Computed values

Calculations on InGa5N6 (space group P3m1) with PBE0@PBE yield a computed E_gap of 2.6 eV.
With LDA, we obtain for aluminum nitride a min. optical phonon freq. at Γ (imag. as negative) of 238.8 cm-1, a mean high-frequency relative permittivity of 4.476, a directionally averaged long-wavelength refractive index of 2.116 and a birefringence (ne − no) of 0.052. When it is measured, the electronic permittivity is 4.6 and the refractive index is 2.2 (wurtzite, 300 K).
Calculations on trigonal HfZrN2 (space group P-3m1) with MACE-MPA-0 (machine-learned potential) yield a bulk modulus K of 251 GPa.
With HSE06@PBE, we obtain for monoclinic Ga3AlN4 (space group Cm) (uniaxial strain ∥ [001]: +1.5%) a computed E_gap of 3.6 eV. Measurements on Al0.25Ga0.75N (alloy, amorphous) find an optical gap of 4.1 eV (film, from transmission cutoff near 300 nm, UV-visible transmission).